{"compound": "MgZnO2 (Pmc21) with Mo on 12.5% of the Mg sites (2.6×10²¹ cm⁻³)", "system": "ordered alloy, periodic array of neutral dopants, at the undoped r2SCAN lattice, site symmetry 1, no spin-orbit coupling", "method": "HSE06 on r2SCAN geometries", "remark": "not checked against measurements; the host is distorted throughout the cell; another form is close in energy, and other methods may prefer it", "shift of the valence band edge on doping (aligned at the host's cores) [eV]": -0.067, "spectral weight kept by the valence band edge [%]": 68, "share of the valence band edge on Mo [%]": 0.5, "spin splitting of the valence band edge (minority minus majority) [eV]": 0.031}
{"compound": "α-Ga2O3:F (R-3c) with F_O on 2.08% of O sites, 1.3×10²¹ cm⁻³", "system": "regularly spaced neutral dopants, constrained to the pristine r2SCAN cell, no SO coupling", "method": "DFT (r2SCAN)", "remark": "not checked against measurements", "shift of the valence band edge on doping (aligned at the host's cores) [eV]": -0.042, "spectral weight kept by the valence band edge [%]": 95, "share of the valence band edge on F [%]": 0.1, "shift of the conduction band edge on doping (aligned at the host's cores) [eV]": -0.104, "spectral weight kept by the conduction band edge [%]": 99, "share of the conduction band edge on F [%]": 0.5}
{"compound": "Ge-doped AlN (P63mc, 6.25% of Al sites substituted, 3.0×10²¹ cm⁻³)", "system": "regularly spaced neutral dopants, constrained to the pristine r2SCAN cell, no SO coupling", "method": "HSE06 on r2SCAN geometries", "remark": "not checked against measurements; its carriers are neither clearly free nor bound", "shift of the valence band edge on doping (aligned at the host's cores) [eV]": -0.060, "spectral weight kept by the valence band edge [%]": 98, "share of the valence band edge on Ge [%]": 1.0, "spin splitting of the valence band edge (minority minus majority) [eV]": 0.056}
{"compound": "S-doped SiGe (F-43m, 7.3×10²⁰ cm⁻³, 3.12% of Ge sites substituted)", "system": "chemically ordered alloy, ordered neutral dopants, lattice constants fixed at pristine r2SCAN values, dopant site symmetry -43m, SOC neglected", "method": "TASK on r2SCAN geometries", "remark": "not checked against measurements; another form is close in energy, and other methods may prefer it; its carriers are neither clearly free nor bound", "shift of the valence band edge on doping (aligned at the host's cores) [eV]": -0.109, "spectral weight kept by the valence band edge [%]": 96, "share of the valence band edge on S [%]": 1.5}
{"compound": "heavily oxygen-doped 3C-SiC (F-43m, doping concentration 1.5×10²¹ cm⁻³, 3.12% Si-site substitution)", "system": "periodically arranged neutral dopants, cell fixed to the undoped r2SCAN one, site point group mm2, spin-orbit interaction omitted", "method": "DFT (r2SCAN)", "remark": "not checked against measurements", "shift of the valence band edge on doping (aligned at the host's cores) [eV]": 0.004, "spectral weight kept by the valence band edge [%]": 88, "share of the valence band edge on O [%]": 4.7, "spin splitting of the valence band edge (minority minus majority) [eV]": 0.040, "shift of the conduction band edge on doping (aligned at the host's cores) [eV]": 0.196, "spectral weight kept by the conduction band edge [%]": 90}
{"compound": "1.56 at.% S-substituted Ge (Fd-3m, impurity density 6.8×10²⁰ cm⁻³)", "system": "neutral dopants in a periodic supercell, undoped r2SCAN lattice parameters, without SOC, CBM taken at L", "method": "HSE06 on r2SCAN geometries", "remark": "not checked against measurements; its carriers are neither clearly free nor bound", "shift of the valence band edge on doping (aligned at the host's cores) [eV]": -0.119, "spectral weight kept by the valence band edge [%]": 95, "share of the valence band edge on S [%]": 1.6}
{"compound": "Zn2SnO4 (P4122) with Ge on 12.5% of the Zn sites (3.1×10²¹ cm⁻³)", "system": "periodic array of neutral dopants, site beside 4 O, at the undoped r2SCAN lattice, site symmetry 2, no spin-orbit coupling", "method": "TASK on r2SCAN geometries", "remark": "not checked against measurements; another form is close in energy, and other methods may prefer it", "shift of the valence band edge on doping (aligned at the host's cores) [eV]": -0.022, "spectral weight kept by the valence band edge [%]": 92, "share of the valence band edge on Ge [%]": 0.2}
{"compound": "bulk SiGe (F-43m) in which V substitutes for 6.25% of the Ge (N_V = 1.5×10²¹ cm⁻³)", "system": "ordered alloy phase, periodic dopants in the neutral charge state, undoped r2SCAN lattice vectors, spin-orbit effects omitted", "method": "LAK on r2SCAN geometries", "remark": "not checked against measurements", "shift of the valence band edge on doping (aligned at the host's cores) [eV]": -0.125, "spectral weight kept by the valence band edge [%]": 79, "share of the valence band edge on V [%]": 20, "spin splitting of the valence band edge (minority minus majority) [eV]": 0.232}
{"compound": "α-Ga2O3:Ta (R-3c) with Ta_Ga on 6.25% of Ga sites, 2.6×10²¹ cm⁻³", "system": "regularly spaced neutral dopants, constrained to the pristine r2SCAN cell, no SO coupling", "method": "HSE06 on r2SCAN geometries", "remark": "not checked against measurements; dopant states pin the Fermi level, so the carrier count is an estimate", "shift of the valence band edge on doping (aligned at the host's cores) [eV]": -0.084, "spectral weight kept by the valence band edge [%]": 95, "share of the valence band edge on Ta [%]": 0.2, "spin splitting of the valence band edge (minority minus majority) [eV]": 0.018, "shift of the conduction band edge on doping (aligned at the host's cores) [eV]": 0.152, "spectral weight kept by the conduction band edge [%]": 96}
{"compound": "Ge (Fd-3m) with Se on 1.56% of the Ge sites (6.8×10²⁰ cm⁻³)", "system": "periodic array of neutral dopants, at the undoped r2SCAN lattice, no spin-orbit coupling, conduction band edge taken at L", "method": "DFT (r2SCAN)", "remark": "not checked against measurements; its carriers are neither clearly free nor bound", "shift of the valence band edge on doping (aligned at the host's cores) [eV]": -0.108, "spectral weight kept by the valence band edge [%]": 95, "share of the valence band edge on Se [%]": 2.0, "shift of the conduction band edge on doping (aligned at the host's cores) [eV]": -0.119, "spectral weight kept by the conduction band edge [%]": 93, "share of the conduction band edge on Se [%]": 1.7}
{"compound": "Li-doped ZnSe (F-43m, 6.9×10²⁰ cm⁻³, 3.12% of Zn sites substituted)", "system": "regularly spaced neutral dopants, constrained to the pristine r2SCAN cell, no SO coupling", "method": "DFT (r2SCAN)", "remark": "not checked against measurements", "shift of the valence band edge on doping (aligned at the host's cores) [eV]": 0.047, "spectral weight kept by the valence band edge [%]": 98, "share of the valence band edge on Li [%]": 0.4, "shift of the conduction band edge on doping (aligned at the host's cores) [eV]": 0.107, "spectral weight kept by the conduction band edge [%]": 97, "share of the conduction band edge on Li [%]": 0.3}
{"compound": "Sc-doped GaP (F-43m, 7.7×10²⁰ cm⁻³, 3.12% of Ga sites substituted)", "system": "regularly spaced neutral dopants, constrained to the pristine r2SCAN cell, no SO coupling", "method": "HSE06 on r2SCAN geometries", "remark": "not checked against measurements", "shift of the valence band edge on doping (aligned at the host's cores) [eV]": -0.067, "spectral weight kept by the valence band edge [%]": 97, "share of the valence band edge on Sc [%]": 2.9, "shift of the conduction band edge on doping (aligned at the host's cores) [eV]": -0.094, "spectral weight kept by the conduction band edge [%]": 85, "share of the conduction band edge on Sc [%]": 18}
{"compound": "Ca-doped GaAs (F-43m, 3.4×10²⁰ cm⁻³, 1.56% of Ga sites substituted)", "system": "regularly spaced neutral dopants, constrained to the pristine r2SCAN cell, no SO coupling", "method": "DFT (r2SCAN)", "remark": "not checked against measurements", "shift of the valence band edge on doping (aligned at the host's cores) [eV]": 0.042, "spectral weight kept by the valence band edge [%]": 90, "share of the valence band edge on Ca [%]": 2.1, "shift of the conduction band edge on doping (aligned at the host's cores) [eV]": 0.029, "spectral weight kept by the conduction band edge [%]": 95, "share of the conduction band edge on Ca [%]": 0.0}
{"compound": "Ge-doped InGaZnO4 (R3m, 11.1% of Zn sites substituted, 1.4×10²¹ cm⁻³)", "system": "crystal with separate Ga and Zn layers, neutral dopants in a periodic supercell, undoped r2SCAN lattice parameters, Cs site symmetry, without SOC", "method": "HSE06 on r2SCAN geometries", "remark": "not checked against measurements", "shift of the valence band edge on doping (aligned at the host's cores) [eV]": -0.156, "spectral weight kept by the valence band edge [%]": 64, "share of the valence band edge on Ge [%]": 0.1, "shift of the conduction band edge on doping (aligned at the host's cores) [eV]": -0.412, "spectral weight kept by the conduction band edge [%]": 97, "share of the conduction band edge on Ge [%]": 2.4}
{"compound": "MgZnO2, Pmc2₁ phase, with 6.25% of Mg replaced by Ce (1.3 × 10^21 cm^-3)", "system": "ordered alloy phase, periodic dopants in the neutral charge state, undoped r2SCAN lattice vectors, spin-orbit effects omitted", "method": "DFT (r2SCAN)", "remark": "not checked against measurements; dopant states pin the Fermi level, so the carrier count is an estimate", "shift of the valence band edge on doping (aligned at the host's cores) [eV]": -0.051, "spectral weight kept by the valence band edge [%]": 93, "share of the valence band edge on Ce [%]": 0.2, "spin splitting of the valence band edge (minority minus majority) [eV]": 0.001, "shift of the conduction band edge on doping (aligned at the host's cores) [eV]": -0.028, "spectral weight kept by the conduction band edge [%]": 93}
{"compound": "Zn2SnO4 (P4122) with Ta on 6.25% of the Sn sites (7.7×10²⁰ cm⁻³)", "system": "periodic array of neutral dopants, at the undoped r2SCAN lattice, no spin-orbit coupling", "method": "LAK on r2SCAN geometries", "remark": "not checked against measurements", "shift of the valence band edge on doping (aligned at the host's cores) [eV]": -0.031, "spectral weight kept by the valence band edge [%]": 96, "share of the valence band edge on Ta [%]": 0.0, "shift of the conduction band edge on doping (aligned at the host's cores) [eV]": 0.036, "spectral weight kept by the conduction band edge [%]": 99, "share of the conduction band edge on Ta [%]": 0.5}
{"compound": "P63mc 4H-SiC with 2.78% Mn occupancy of the Si sublattice (1.3×10²¹ cm⁻³)", "system": "ordered array of neutral impurities on quasi-cubic (k) sites, 4 nearest-neighbor C, pure host's r2SCAN lattice, local symmetry 3m, spin-orbit coupling neglected", "method": "LAK on r2SCAN geometries", "remark": "not checked against measurements; another form is close in energy, and other methods may prefer it", "shift of the valence band edge on doping (aligned at the host's cores) [eV]": -0.106, "spectral weight kept by the valence band edge [%]": 84, "share of the valence band edge on Mn [%]": 1.7, "spin splitting of the valence band edge (minority minus majority) [eV]": 0.035}
{"compound": "P63mc 4H-SiC with 6.25% Mn occupancy of the C sublattice (3.0×10²¹ cm⁻³)", "system": "dopants neutral and periodically repeated, site with 4 Si nearest neighbours (hexagonal), cell held at the undoped r2SCAN lattice, Wyckoff site symmetry m, SOC off", "method": "TASK on r2SCAN geometries", "remark": "not checked against measurements; another form is close in energy, and other methods may prefer it", "shift of the valence band edge on doping (aligned at the host's cores) [eV]": -0.218, "spectral weight kept by the valence band edge [%]": 69, "share of the valence band edge on Mn [%]": 7.6, "spin splitting of the valence band edge (minority minus majority) [eV]": -0.007}
{"compound": "Sr-doped InGaZnO4 (R3m, 11.1% of Zn sites substituted, 1.4×10²¹ cm⁻³)", "system": "periodically doped crystal, Ga and Zn segregated by layer, neutral dopants, cell held at the pristine r2SCAN size and shape, no spin-orbit interaction", "method": "HSE06 on r2SCAN geometries", "remark": "not checked against measurements", "shift of the valence band edge on doping (aligned at the host's cores) [eV]": -0.069, "spectral weight kept by the valence band edge [%]": 83, "share of the valence band edge on Sr [%]": 0.6, "shift of the conduction band edge on doping (aligned at the host's cores) [eV]": 0.075, "spectral weight kept by the conduction band edge [%]": 95, "share of the conduction band edge on Sr [%]": 0.5}
{"compound": "Si3Ge (P-4m2) with V on 2.08% of the Si sites (7.5×10²⁰ cm⁻³)", "system": "ordered alloy, periodic array of neutral dopants, site beside 2 Si and 2 Ge, at the undoped r2SCAN lattice, site symmetry mm2, no spin-orbit coupling", "method": "TASK on r2SCAN geometries", "remark": "not checked against measurements; another form is close in energy, and other methods may prefer it", "shift of the valence band edge on doping (aligned at the host's cores) [eV]": -0.168, "spectral weight kept by the valence band edge [%]": 78, "share of the valence band edge on V [%]": 14, "spin splitting of the valence band edge (minority minus majority) [eV]": 0.188, "shift of the conduction band edge on doping (aligned at the host's cores) [eV]": 0.075, "spectral weight kept by the conduction band edge [%]": 88}
{"compound": "Nb-substituted 2H-MoS2 (P63/mmc, 3.12% of Mo replaced, N_Nb = 5.8×10²⁰ cm⁻³)", "system": "neutral dopants periodically arranged in the layered bulk, cell fixed to the undoped r2SCAN+rVV10 one, spin-orbit interaction omitted", "method": "LAK on r2SCAN+rVV10 geometries", "remark": "not checked against measurements", "shift of the valence band edge on doping (aligned at the host's cores) [eV]": 0.063, "spectral weight kept by the valence band edge [%]": 97, "share of the valence band edge on Nb [%]": 2.4, "shift of the conduction band edge on doping (aligned at the host's cores) [eV]": 0.026, "spectral weight kept by the conduction band edge [%]": 97, "share of the conduction band edge on Nb [%]": 0.4}
{"compound": "P-3m1 HfS2 doped with 3.1×10^20 cm^-3 Br on S sites (1.04% substitution)", "system": "neutral dopants periodically arranged in the layered bulk, cell fixed to the undoped r2SCAN+rVV10 one, spin-orbit interaction omitted", "method": "r2SCAN on r2SCAN+rVV10 geometries", "remark": "not checked against measurements", "shift of the valence band edge on doping (aligned at the host's cores) [eV]": -0.025, "spectral weight kept by the valence band edge [%]": 98, "share of the valence band edge on Br [%]": 0.4, "shift of the conduction band edge on doping (aligned at the host's cores) [eV]": -0.027, "spectral weight kept by the conduction band edge [%]": 83, "share of the conduction band edge on Br [%]": 0.1}
{"compound": "HfS2 (P-3m1) with Nb on 11.1% of the Hf sites (1.7×10²¹ cm⁻³)", "system": "bulk layered crystal, periodic array of neutral dopants, at the undoped r2SCAN+rVV10 lattice, no spin-orbit coupling", "method": "TASK on r2SCAN+rVV10 geometries", "remark": "not checked against measurements; its carriers are neither clearly free nor bound", "shift of the valence band edge on doping (aligned at the host's cores) [eV]": -0.010, "spectral weight kept by the valence band edge [%]": 100, "share of the valence band edge on Nb [%]": 0.1, "spin splitting of the valence band edge (minority minus majority) [eV]": -0.009}
{"compound": "vanadium-doped β-Ga2O3 (C2/m) at a doping level of 6.3×10²⁰ cm⁻³ (1.67% of the gallium sites)", "system": "ordered neutral dopants, site CN = 6 (O neighbors), undoped-host lattice (r2SCAN), w/o SOC", "method": "TASK on r2SCAN geometries", "remark": "not checked against measurements", "shift of the valence band edge on doping (aligned at the host's cores) [eV]": -0.006, "spectral weight kept by the valence band edge [%]": 100, "share of the valence band edge on V [%]": 0.0, "spin splitting of the valence band edge (minority minus majority) [eV]": -0.003, "shift of the conduction band edge on doping (aligned at the host's cores) [eV]": 0.045, "spectral weight kept by the conduction band edge [%]": 99}
{"compound": "Zr-substituted 2H-MoS2 (P63/mmc, 4.17% of Mo replaced, N_Zr = 7.7×10²⁰ cm⁻³)", "system": "neutral dopants periodically arranged in the layered bulk, cell fixed to the undoped r2SCAN+rVV10 one, spin-orbit interaction omitted", "method": "LAK on r2SCAN+rVV10 geometries", "remark": "not checked against measurements; its carriers just fill a band of the ordered array, and might be free in a random alloy", "shift of the valence band edge on doping (aligned at the host's cores) [eV]": 0.128, "spectral weight kept by the valence band edge [%]": 87, "share of the valence band edge on Zr [%]": 2.7, "shift of the conduction band edge on doping (aligned at the host's cores) [eV]": 0.040, "spectral weight kept by the conduction band edge [%]": 94, "share of the conduction band edge on Zr [%]": 0.3}
{"compound": "BAs (F-43m) at 3.12% Mg occupancy of the B site (1.1×10²¹ Mg atoms per cm³)", "system": "regularly spaced neutral dopants, constrained to the pristine r2SCAN cell, no SO coupling", "method": "HSE06 on r2SCAN geometries", "remark": "not checked against measurements", "shift of the valence band edge on doping (aligned at the host's cores) [eV]": 0.279, "spectral weight kept by the valence band edge [%]": 81, "share of the valence band edge on Mg [%]": 1.9, "shift of the conduction band edge on doping (aligned at the host's cores) [eV]": 0.060, "spectral weight kept by the conduction band edge [%]": 95, "share of the conduction band edge on Mg [%]": 0.7}
{"compound": "1.56 at.% Se-substituted Si (Fd-3m, impurity density 7.7×10²⁰ cm⁻³)", "system": "regularly spaced neutral dopants, constrained to the pristine r2SCAN cell, no SO coupling", "method": "TASK on r2SCAN geometries", "remark": "not checked against measurements; its carriers are neither clearly free nor bound", "shift of the valence band edge on doping (aligned at the host's cores) [eV]": -0.102, "spectral weight kept by the valence band edge [%]": 97, "share of the valence band edge on Se [%]": 2.0}
{"compound": "diamond (space group Fd-3m) doped with 3.12 at.% substitutional silicon on carbon sites (5.5×10²¹ atoms/cm³)", "system": "regularly spaced neutral dopants, constrained to the pristine r2SCAN cell, no SO coupling", "method": "LAK on r2SCAN geometries", "remark": "not checked against measurements", "shift of the valence band edge on doping (aligned at the host's cores) [eV]": 0.236, "spectral weight kept by the valence band edge [%]": 91, "share of the valence band edge on Si [%]": 5.9, "shift of the conduction band edge on doping (aligned at the host's cores) [eV]": -0.080, "spectral weight kept by the conduction band edge [%]": 95, "share of the conduction band edge on Si [%]": 8.7}
{"compound": "In2O3 (Ia-3) with Zr on 1.56% of the In sites (4.8×10²⁰ cm⁻³)", "system": "periodic array of neutral dopants, site beside 6 O, at the undoped r2SCAN lattice, site symmetry 2, no spin-orbit coupling", "method": "TASK on r2SCAN geometries", "remark": "not checked against measurements; another form is close in energy, and other methods may prefer it", "shift of the valence band edge on doping (aligned at the host's cores) [eV]": -0.025, "spectral weight kept by the valence band edge [%]": 96, "share of the valence band edge on Zr [%]": 0.0, "shift of the conduction band edge on doping (aligned at the host's cores) [eV]": 0.005, "spectral weight kept by the conduction band edge [%]": 99, "share of the conduction band edge on Zr [%]": 0.2}
{"compound": "wurtzite CdS (P6₃mc) containing 1.2×10²¹ cm⁻³ of Cl on the S site (6.25% substitution)", "system": "periodically repeated neutral impurity, at the pure host's r2SCAN+rVV10 lattice constants, SOC not included", "method": "DFT (r2SCAN)", "remark": "not checked against measurements", "shift of the valence band edge on doping (aligned at the host's cores) [eV]": -0.045, "spectral weight kept by the valence band edge [%]": 86, "share of the valence band edge on Cl [%]": 0.3, "shift of the conduction band edge on doping (aligned at the host's cores) [eV]": -0.149, "spectral weight kept by the conduction band edge [%]": 98, "share of the conduction band edge on Cl [%]": 2.3}
{"compound": "sulfur-doped P6₃mc InN with 1.39% substitution on the nitrogen sublattice (4.5×10²⁰ dopant atoms/cm³)", "system": "regularly spaced neutral dopants, constrained to the pristine r2SCAN cell, no SO coupling", "method": "LAK on r2SCAN geometries", "remark": "not checked against measurements", "shift of the valence band edge on doping (aligned at the host's cores) [eV]": -0.024, "spectral weight kept by the valence band edge [%]": 99, "share of the valence band edge on S [%]": 0.2, "shift of the conduction band edge on doping (aligned at the host's cores) [eV]": -0.003, "spectral weight kept by the conduction band edge [%]": 99, "share of the conduction band edge on S [%]": 0.4}
{"compound": "C-doped AlP (F-43m, 7.6×10²⁰ cm⁻³, 3.12% of P sites substituted)", "system": "regularly spaced neutral dopants, constrained to the pristine r2SCAN cell, no SO coupling", "method": "LAK on r2SCAN geometries", "remark": "not checked against measurements", "shift of the valence band edge on doping (aligned at the host's cores) [eV]": 0.082, "spectral weight kept by the valence band edge [%]": 99, "share of the valence band edge on C [%]": 2.4, "shift of the conduction band edge on doping (aligned at the host's cores) [eV]": 0.069, "spectral weight kept by the conduction band edge [%]": 99, "share of the conduction band edge on C [%]": 0.7}